First-principles data

Calculations on tetragonal Fe2TeO6 (P42/mnm) with r²SCAN+U yield a calculated least direct gap of 2.30 eV.
With HSE06, we obtain for Li2BiSbO6 (R3) a calculated least direct gap of 3.43 eV and a calculated band gap with spin-orbit coupling of 3.32 eV.
When PbPTe3 (phase not stated) is measured, the density is 6.73 g/cm³. With HSE06+D3, we obtain for rhombohedral PbPTe3 (R-3) a calculated least direct gap of 1.32 eV, a density of 6.60 g/cm³ and an energy above competing phases of 93 meV/atom.
With HSE06, we obtain for monoclinic Ag2Ti2VO6(PO4) (P21) a calculated least direct gap of 3.18 eV.